At the hybrid DFT (HSE06) level, La₃O₁₂Ti₄ (Amm2, No. 38) shows a largest sphere-integrated Ti moment magnitude of 0.17 μ_B.
According to hybrid DFT (HSE06), TlPbMn2Cl8 (P-3) has a largest sphere-integrated Mn moment magnitude of 4.21 μ_B and a largest sphere-integrated Pb moment magnitude of 0.15 μ_B.
According to hybrid DFT (HSE06), Ag₂F₆La (C2/m, No. 12) has a largest sphere-integrated Ag moment magnitude of 0.33 μ_B.
According to hybrid DFT (HSE06), FeO₄Se (Cmcm, No. 63) has a largest sphere-integrated Fe moment magnitude of 3.46 μ_B.
According to hybrid DFT (HSE06), NiO₈Ta₂Zn₂ (C2/c, No. 15) has a largest sphere-integrated Ni moment magnitude of 1.73 μ_B.
At the hybrid DFT (HSE06) level, B₂Ba₂Fe₂MgO₁₈P₄ (P1, No. 1) shows a largest sphere-integrated Fe moment magnitude of 3.44 μ_B.
At the hybrid DFT (HSE06) level, CaGa₄Mn₃O₁₂ (Im3̄, No. 204) shows a largest sphere-integrated Mn moment magnitude of 3.28 μ_B.
At the hybrid DFT (HSE06) level, F₇MoSr (P2₁, No. 4) shows a largest sphere-integrated Mo moment magnitude of 0.55 μ_B.
At the hybrid DFT (HSE06) level, Fe₄MgO₁₆P₄ (P1, No. 1) shows a largest sphere-integrated Fe moment magnitude of 3.89 μ_B and a largest sphere-integrated O moment magnitude of 0.13 μ_B.
According to hybrid DFT (HSE06), CuHgO₄P (C2/m, No. 12) has a largest sphere-integrated Cu moment magnitude of 0.76 μ_B.
According to hybrid DFT (HSE06), Cs2TlTiBr6 (P-1) has a largest sphere-integrated Ti moment magnitude of 0.87 μ_B.
At the hybrid DFT (HSE06) level, K₃PaS₈Sc₃ (R3̄m, No. 166) shows a largest sphere-integrated Pa moment magnitude of 0.89 μ_B.
At the hybrid DFT (HSE06) level, CuMgO₁₀Si₄ (P4/ncc, No. 130) shows a largest sphere-integrated Cu moment magnitude of 0.77 μ_B.
According to hybrid DFT (HSE06), B₂CoF₈ (C2/c, No. 15) has a largest sphere-integrated Co moment magnitude of 2.65 μ_B.
At the hybrid DFT (HSE06) level, BaEuO₄V (C2, No. 5) shows a largest sphere-integrated Eu moment magnitude of 6.50 μ_B and a largest sphere-integrated V moment magnitude of 1.25 μ_B.
According to hybrid DFT (HSE06), LiNpO₆P (P1̄, No. 2) has a largest sphere-integrated Np moment magnitude of 0.80 μ_B.